Task: estimate the harmonic transition-state theory on optB88-vdW//rev-vdW-DF2 result for the reaction Me-amd* + H2O* → HMe-amd* + OH* on Ru(10-11) (HMe-amd: N,N'-dimethylacetamidine, Me-amd: N,N'-dimethylacetamidinate) (remark: the same calculation in rev-vdW-DF2 missed its lab check on barriers).
Answer: log10 k_fwd (s⁻¹ per site, unit coverages) at 200 °C 7.0, log10 k_fwd (s⁻¹ per site, unit coverages) at 300 °C 7.8, log10 k_fwd (s⁻¹ per site, unit coverages) at 400 °C 8.2 and log10 of the backward rate constant in site⁻¹ s⁻¹ at 300 °C and unit coverages 6.7

Q: What does harmonic transition-state theory on optB88-vdW//rev-vdW-DF2 give for the reaction MoF* → Mo* + F* on Mo(110) precovered with 10.7 F per nm² (1.12 nm² cell) (remark: the same calculation in rev-vdW-DF2 missed its lab check on clean surfaces' barriers; the layer rearranges into a higher form than its reference, and a lower one may exist; the layer has a lower arrangement that the search missed; the saddle has no imaginary mode on a rigid slab)?
A: The lg(k_fwd/s⁻¹) at 200 °C is 7.3, the lg(k_fwd/s⁻¹) at 300 °C is 8.1, the lg(k_fwd/s⁻¹) at 400 °C is 8.7 and the log10 of the backward rate constant in site⁻¹ s⁻¹ at 300 °C and unit coverages is 10.0.